First-principles data

AgNO2 in Imm2, +2.4% uniaxial strain along [100] | r2SCAN+D3(BJ) | hole eff. mass (directional harmonic avg.): 1.674 m₀ | E_strain: 0.422 meV/atom | longitudinal stress in uniaxial tension (+) or compression (−): 0.403 GPa
fluorite-type CoSi2 in Fm-3m, cubic, at a pressure of 3 GPa | PBE | lowest zone-centre optic mode frequency (negative when imaginary): 339.4 cm^-1
AuAg3In4 in P3m1, trigonal | PBEsol | volume: 20.3 Å3/atom
FeRu in Pm-3m, cubic | MS2 | magnetic moment: 1.32 μ_B/atom
PbHgSTe in P4/mmm, tetragonal | PBEsol (remark: without LO-TO splitting) | highest optical phonon frequency at Γ: 121 cm^-1
W4CoAl7 in Imm2 | PBE | theoretical bandgap energy: 0.00 eV
Sn2GeSeTe2 in P-3m1, trigonal, +0.8% biaxial strain parallel to (0001) | PBEsol | average in-plane stress (tensile positive): 0.369 GPa
ScAl3O6 in R3, rhombohedral | PBEsol | lattice parameter along the a axis: 4.918 angstrom | unit-cell parameter c: 13.22 angstrom | mass per unit volume: 3.992 g/cm^3 | mean NN distance: 1.887 angstrom | minimum distance from Al to its nearest neighbors: 1.861 angstrom | d_max from Al to its first coordination shell: 1.997 angstrom